Simulation summary

At the DFT (r2SCAN) level, the (11-20) surface of ScZrP2 (R-3m) (3.7 Å film) (remark: doubtful) shows a near-Fermi-level density of states (DOS, window half-width ≈ 0.2 eV) of 0.490 states/eV per atom.

At the DFT (PBEsol) level, monoclinic Mn$_{2}$VS$_{4}$ (C2/m) shows a near-Fermi-level density of states (DOS, window half-width ≈ 0.2 eV) of 0.738 states/eV per atom, a near-E$_{F}$ spin polarization of -38.43 % and a maximum site-projected spin moment of 2.051 μ_B.

At the EAM (force field) level, a (1 0 0) slab of tetragonal ZrPd$_{2}$Al$_{5}$ (I4/mmm) (film thickness 4.1 Å) shows a surface energy of 1.21 J m-2.

According to DFT (r2SCAN), a (0 1 0) slab of monoclinic Cu$_{2}$HfS$_{3}$ (P2$_{1}$/m) (film thickness 5.5 Å) has a surface energy of 0.74 J m-2.

At the hybrid DFT (HSE06) level, Ru substituting for Ca in CaF2 (Fm-3m) (1 in 8) shows a net spin magnetization integrated over the cell of 4 μ_B and a maximum site-projected spin moment of 3.536 μ_B.

At the PET-OMat-S (machine-learned potential) level, tetragonal MgGa$_{2}$ (I4/mmm) shows a single-crystal elastic constant C44 of 6.47 GPa, a Poisson's ratio (Voigt–Reuss–Hill average) of 0.443, a longitudinal sound velocity v$_{l}$ (polycrystalline) of 3.186 km s⁻¹, a transverse elastic wave velocity in the polycrystal of 1.021 km s⁻¹ and a Debye temperature derived from elastic moduli of 128.9 K.

According to HSE12, an Al-for-Sn substitution (next to 1 Ge and 3 Sn) in trigonal Sn$_{5}$Ge$_{7}$ (P3) (substitution level 1/15) has a near-Fermi-level density of states (DOS, window half-width ≈ 0.4 eV) of 0.111 states/eV per atom.

At the DFT-LDA level, a (1 0 0) slab of orthorhombic Ni$_{3}$Al$_{2}$ (Fdd2) (film thickness 8.4 Å) (remark: doubtful: it includes the strain energy of another functional's geometry) shows a surface energy of 2.24 J m-2.

At the r2SCAN+rVV10 level, a Pd-for-Pt substitution in trigonal YPt$_{2}$B (P3$_{2}$12) (substitution level 1/18) shows a substitution energy E$_{sub}$ of 0.55 eV.

According to DFT (r2SCAN), a (1 1 0) slab of tetragonal Cr$_{5}$Ir (P4/mmm) (film thickness 8.0 Å) (remark: doubtful: it includes the strain energy of another functional's geometry) has a surface energy of 2.67 J m-2.

According to DFT (r2SCAN), As substituting for O in delafossite AgAlO2 (R-3m) (1 in 14) has a substitution energy E$_{sub}$ of 7.53 eV.

At the hybrid DFT (HSE06) level, a C-for-N substitution in cubic V$_{3}$Ga$_{2}$N (P4$_{1}$32) (dopant: C, 25%) shows a near-Fermi-level density of states (DOS, window half-width ≈ 0.4 eV) of 0.377 states/eV per atom.

According to hybrid DFT (HSE06), Li substituting for Na (site 4 of 4) in Na4MgGe2Se6 (C2) (1 in 8) (remark: doubtful: it includes the strain energy of another functional's geometry) has a substitution energy E$_{sub}$ of 0.08 eV.

According to PET-OMat-S (machine-learned potential), a (10-10) slab of trigonal Ta$_{2}$C (P-31m) (film thickness 12.4 Å) has a surface energy of 3.12 J m-2.

At the SCAN level, a neutral Ta-on-Ir antisite in MgTaIr2 (P4/mmm) (32-atom cell) shows a near-Fermi-level density of states (DOS, window half-width ≈ 0.4 eV) of 0.532 states/eV per atom.

At the DFT-LDA level, the (100) surface of Al5PSb4 (I-4) (19.0 Å film) shows an ionization potential (IP) of 4.93 eV.